{"formula": "amorphous SiO2 with 4.1 OH per nm²", "case": "bis(2,4-dimethylpentadienyl)ruthenium adsorbed on a full inhibitor layer of (dimethylamino)trimethylsilane (bound by SiMe3(NMe2) + H* → SiC3H9* + C2H7N; 2.8 per nm²), 1.45 nm² cell", "xc": "r2SCAN+rVV10", "remark": "not checked against measurements; one patch of a glass that a learned potential made; the slab has a lower form", "adsorption energy for molecular (undissociated) adsorption, negative if favourable [eV]": -0.60}
{"formula": "clean Si(001)-(2×1) surface", "case": "reaction AsCl3(g) → AsCl2* + Cl* (dissociative adsorption; the two halves go to opposite ends of two neighbouring dimers) at whichever two nearby dimer atoms give the lowest path (bare Si and bare Si), 2.36 nm² surface cell", "xc": "HSE06-D3(BJ)//r2SCAN+rVV10", "remark": "not checked against measurements", "energy of the product at the best site found, relative to the separated reactants [eV]": -3.49}
{"formula": "amorphous HfO2 with 6.7 OH per nm²", "case": "surface Hf atom (bonded to 7 O; 2.5 Å below the adsorbate-free surface's top heavy atom) beside reacted HCl (split into Cl (on Hf) and H (on O)), coverage 0.84 per nm²", "xc": "r2SCAN on r2SCAN+rVV10 geometries", "remark": "one small patch, and a learned potential made the glass; other products may be lower", "ground-state Bader charge of Hf [e]": 2.66, "Hf Bader charge (core-hole state, incl. hole charge) [e]": 2.81}
{"formula": "wurtzite AlN containing 8.33 at.% boron relative to total cations", "case": "(0001) layer, -2% biaxial strain, one quasi-random Al₄₄B₄N₄₈ structure, lowest polarization-inversion path found with no constraint on the path, 48 formula units", "xc": "HSE06 on r2SCAN+rVV10 geometries", "computed energy gap (at the transition state) [eV]": 5.5}